Computed values

At the r²SCAN level, hafnium lanthanum oxide glass (La/(Hf+La) = 0.5) (remark: a learned potential made the glass) shows a total dielectric constant (electronic + ionic) of 21.7.